Computed values

Compound, Space group, Case, Theory, Remark, Substitution energy [eV]
Ga3Al5As6Sb2, Cm, "Sn substituting for Sb (next to 3 Al and 1 Ga), 1 in 6", MACE-MPA-0 (machine-learned potential), -, 0.69
In8P3As2Sb3, Cm, "C substituting for P (site 1 of 3), 1 in 9", r²SCAN, doubtful, 3.24
As4Se3, R-3m, "Pb substituting for As (3-fold site), 1 in 28", rVV10, -, 0.20
Na2AgPbCl6, R3, "Ca substituting for Na (site 1 of 2), 1 in 8", HSE, doubtful: it includes the strain energy of another functional's geometry, -3.94
ordered In0.25Ga0.75As, "Pm, No. 6", "mercury at the gallium position (Hg_Ga) (site 1 of 3), 1 in 12", GGA-PBEsol, -, 1.26
C15 Co2Ti, -, "silver at the cobalt position (Ag_Co), 1 in 16", r²SCAN+rVV10, -, 1.86
MgPt8, I4/mmm, "Ni substituting for Pt (next to 1 Mg and 11 Pt), 1 in 24", r²SCAN+rVV10, doubtful: it includes the strain energy of another functional's geometry, 0.30
ZrIr5P, P4/mmm, "Nb substituting for Zr, 1 in 4", MACE-MPA-0 (machine-learned potential), -, 0.56
ordered Hf2Se0.5S0.5, "P-6m2, No. 187", "titanium at the hafnium position (Ti_Hf) (3-fold site), 1 in 16", MS1, -, 0.18
4H hexagonal Ag, -, "lutetium at a substitutional site (Lu_Ag) (site 2 of 2), 1 in 36", BLYP, doubtful: it includes the strain energy of another functional's geometry, -0.91
BeZn3Se4, P-43m, "Te substituting for Se, 1 in 16", r²SCAN, -, 0.83
ZrSiO4, "I4_1/amd, No. 141", "tungsten at the silicon position (W_Si), 1 in 6", r²SCAN, doubtful: two programs disagree under PBEsol, 6.35